Computed values

tetragonal As2PbSi (I-42d) was studied in r²SCAN, where its calculated band gap equals 0.12 eV.